Computed values

amorphous oxide with a metal composition of In:Ga:Zn = 1:3:6, Zn atom (with a share of the trapped electrons; neighbours O at 1.96, 2.02 and 2.03 Å; nearest metal Zn at 2.51 Å; 2.81 Å from the defect) at interstitial H (charge -1; as a hydroxyl; nearest metals Zn at 2.3 Å, Zn at 2.3 Å, Zn at 2.6 Å, Zn at 2.7 Å and In at 2.8 Å) / DFT-r2SCAN (remark: not checked against measurements; a learned potential made the glass; metals trap two of the electrons, and in HSE06 such forms are almost never as stable as charge +1; without the cell's charged background, about 0.2 eV higher per unit of positive charge; with the core hole its sign may differ) / initial-state Zn 1s core-level binding energy shift relative to the Zn average in the defect-free film 0.67 eV / initial-state ΔBE(Zn 1s) vs. the same atom without the defect 0.76 eV
ditantalum nitride (Ta$_2$N) [P-31m], C$_{i}$ defect, another low site, C next to 6 Ta, host N displaced off the lattice sites, 2.14 Å from the nearest ideal Ta site / r2SCAN+rVV10 on rescaled r2SCAN geometries (remark: not checked against measurements; the lowest interstitial has a host atom off its site, which may take a high barrier to reach) / energy relative to r2SCAN's most stable site (C next to 6 Ta, host N displaced off the lattice sites), without zero-point energy 0.07 eV
reaction HI* → H* + I* on Rh(111) precovered with 1.9 acac per nm², 1.57 nm² cell, acac: acetylacetonate / harmonic transition-state theory on rev-vdW-DF2 (remark: this method missed its lab check on clean surfaces' barriers; any barrier to entering the layer is left out; the saddle is mainly another motion than the bond's breaking) / log10 of the reactive sticking probability at 300 °C, assuming no blocking by the layer 0.0
gaseous HfCl4(CO), name: carbonyltetrachlorohafnium / G0W0@ωB97X-D3(BJ)//ωB97X-D3(BJ) (remark: not checked against measurements) / ionisation energy of occupied level 7, counted from the highest, degenerate levels grouped 14.0 eV / ionisation energy of occupied level 8, counted from the highest, degenerate levels grouped 16.6 eV / ionisation energy of occupied level 9, counted from the highest, degenerate levels grouped 18.1 eV / ionisation energy of occupied level 10, counted from the highest, degenerate levels grouped 20.9 eV / ionisation energy of occupied level 11, counted from the highest, degenerate levels grouped 24.8 eV / ionisation energy of occupied level 12, counted from the highest, degenerate levels grouped 37.2 eV
(100)-oriented Si slab with a 2×1 reconstruction and every dimer atom singly terminated by F, one impact of a neutral 25 eV Kr atom, normal incidence, aim point 0.1 Å from the highest-lying Si, line–atom distances 0.59 Å (F, 1.5 Å above top) and 0.10 Å (Si, at top), 0 K slab, depth = distance below the highest host atom, negative when above / r2SCAN molecular dynamics (remark: one trajectory, not a mean) / kinetic energy carried by the projectile 1.3 fs into the trajectory 25.01 eV / kinetic energy carried by the projectile 9.8 fs into the trajectory 24.87 eV / kinetic energy carried by the projectile 18.5 fs into the trajectory 23.35 eV / kinetic energy carried by the projectile 27.9 fs into the trajectory 16.30 eV / kinetic energy carried by the projectile 40.4 fs into the trajectory 10.24 eV / kinetic energy carried by the projectile 54.2 fs into the trajectory 8.36 eV
subsurface interstitial Si under the Pt(111) surface, 2.1 Si atoms/nm², most stable site up to 2.15 Å deep / RPBE on rescaled rev-vdW-DF2 geometries (remark: the same calculation in rev-vdW-DF2 missed its lab check on pure metals; metastable, as a structure with a displaced host atom lies lower) / absorption energy (Si taken from solid Si, negative if exothermic) -1.47 eV / energy referenced to silicon adsorbed on the surface 0.05 eV
rock salt magnesium oxide, vanadium substitutional on Mg, charge +1, spin 1, about D4h symmetry, nucleus: O with 1 V at 2.08 Å and 5 Mg at 2.11 to 2.14 Å, 2.08 Å from the atom with the most spin, mean of 2 alike / DFT-HSE06 / isotropic part of the ¹⁷O hyperfine tensor 0.92 MHz / anisotropic part b of the ¹⁷O hyperfine interaction (A∥ = a$_{iso}$ + 2b) 1.72 MHz / e²qQ/h for ¹⁷O -1.48 MHz / electric field gradient asymmetry parameter 0.00 / spin-up minus spin-down electron count in the atom's Voronoi cell 0.039 electrons / p-projected spin magnetization within the atom's PAW sphere 0.015 electrons
monoclinic zirconia [P2$_1$/c], Ti$_{Zr}$–La$_{Zr}$ complex, charge 0, spin 1/2, about C1 symmetry, nucleus: Zr with 7 O at 2.01 to 2.35 Å, 2.16 Å from the atom with the most spin / DFT-HSE06 (remark: a lower, rearranged state exists; the isotropic part lacks core polarization) / Zr-91 spin-dipolar hyperfine constant A$_{dip}$ (A∥ = A$_{iso}$ + 2A_dip) -0.85 MHz